Y2Ag2Sn (space group P4/mbm) by PET-OMat-S (machine-learned potential) (remark: without LO-TO splitting) => maximum zone-center phonon frequency (no LO-TO splitting) 185 cm⁻¹
Ir$_{3}$Hf$_{2}$Mg (space group P4/mmm, tetragonal) by MACE-MPA-0 (machine-learned potential) (remark: doubtful: it relaxed to a cell whose proportions differ from the given one's by over 8%; without LO-TO splitting) => maximum zone-center phonon frequency (no LO-TO splitting) 350 cm⁻¹
TiCdTeO$_{6}$ (space group P312, trigonal) by DFT-PBEsol (remark: without LO-TO splitting) => maximum zone-center phonon frequency (no LO-TO splitting) 661 cm⁻¹
SnZnAsSb (space group Cc, monoclinic) by PET-OMAD-S (machine-learned potential) (remark: without LO-TO splitting) => maximum zone-center phonon frequency (no LO-TO splitting) 235 cm⁻¹
PdRb$_{2}$O$_{2}$ (space group Immm, orthorhombic) by SevenNet-0 (machine-learned potential) (remark: without LO-TO splitting) => maximum zone-center phonon frequency (no LO-TO splitting) 445 cm⁻¹
SrCa2Au (space group P4mm) by PET-MAD-S 1.6 (machine-learned potential) (remark: without LO-TO splitting) => maximum zone-center phonon frequency (no LO-TO splitting) 167 cm⁻¹
Ca3Mg4La (space group P4/mmm) by DFT-PBEsol (remark: without LO-TO splitting) => maximum zone-center phonon frequency (no LO-TO splitting) 206 cm⁻¹
FeReP (space group Pnma, orthorhombic) by DFT-PBEsol (remark: without LO-TO splitting) => maximum zone-center phonon frequency (no LO-TO splitting) 488 cm⁻¹
Ti$_{2}$SbTe$_{2}$ (space group R$\bar{3}$m, rhombohedral) by rVV10 (remark: without LO-TO splitting) => maximum zone-center phonon frequency (no LO-TO splitting) 251 cm⁻¹
Cd4HgSeTe4 (space group Imm2) by DFT-PBEsol (remark: without LO-TO splitting) => maximum zone-center phonon frequency (no LO-TO splitting) 182 cm⁻¹
Ba2Ag6As5 (space group I4/mmm) by SevenNet-l3i5 (machine-learned potential) (remark: without LO-TO splitting) => maximum zone-center phonon frequency (no LO-TO splitting) 173 cm⁻¹
Ni$_{3}$Ru$_{5}$ (space group P$\bar{6}$m2, hexagonal) by DFT-PBEsol (remark: without LO-TO splitting) => maximum zone-center phonon frequency (no LO-TO splitting) 280 cm⁻¹
Ti$_{4}$GeC$_{2}$Bi (space group P$\bar{6}$m2, hexagonal) by DFT-PBEsol (remark: without LO-TO splitting) => maximum zone-center phonon frequency (no LO-TO splitting) 626 cm⁻¹
GaIn$_{3}$Se$_{4}$ (space group Pm, monoclinic) by SevenNet-0+D3(BJ) (machine-learned potential) (remark: without LO-TO splitting) => maximum zone-center phonon frequency (no LO-TO splitting) 251 cm⁻¹
Ni$_{4}$Rh (space group I4/m, tetragonal) by DFT-PBEsol (remark: without LO-TO splitting) => maximum zone-center phonon frequency (no LO-TO splitting) 262 cm⁻¹
CuPd$_{2}$Sc$_{3}$ (space group P4/mmm, tetragonal) by SevenNet-l3i5 (machine-learned potential) (remark: without LO-TO splitting) => maximum zone-center phonon frequency (no LO-TO splitting) 238 cm⁻¹
AgPd$_{2}$Sc$_{4}$ (space group R$\bar{3}$m, rhombohedral) by PET-OMat-S (machine-learned potential) (remark: without LO-TO splitting) => maximum zone-center phonon frequency (no LO-TO splitting) 226 cm⁻¹
RuCoAl (space group Cmcm) by PET-OMat-S (machine-learned potential) (remark: without LO-TO splitting) => maximum zone-center phonon frequency (no LO-TO splitting) 397 cm⁻¹
SrMgAu5 (space group I-4m2) by PET-OMAD-S (machine-learned potential) (remark: without LO-TO splitting) => maximum zone-center phonon frequency (no LO-TO splitting) 289 cm⁻¹
AgW$_{3}$ (space group Immm, orthorhombic) by DFT-PBEsol (remark: without LO-TO splitting) => maximum zone-center phonon frequency (no LO-TO splitting) 220 cm⁻¹
perovskite RuYO$_{3}$ by DFT-PBEsol (remark: without LO-TO splitting) => maximum zone-center phonon frequency (no LO-TO splitting) 589 cm⁻¹
Ru$_{3}$NbTaTi (space group P4mm, tetragonal) by DFT-PBEsol (remark: without LO-TO splitting) => maximum zone-center phonon frequency (no LO-TO splitting) 289 cm⁻¹
Ga$_{2}$In$_{4}$Te$_{3}$Se$_{3}$ (space group Cm, monoclinic) by PET-OMat-S+D3(BJ) (machine-learned potential) (remark: without LO-TO splitting) => maximum zone-center phonon frequency (no LO-TO splitting) 244 cm⁻¹
Au$_{8}$Pd$_{3}$ (space group C2/m, monoclinic) by DFT-PBEsol (remark: without LO-TO splitting) => maximum zone-center phonon frequency (no LO-TO splitting) 174 cm⁻¹